r²SCAN run on Cu8O7 in I-4m2, No. 119 finished: rms displacement along one axis at 298 K (Cu) = 0.099 Å, rms displacement along one axis at 298 K (O) = 0.102 Å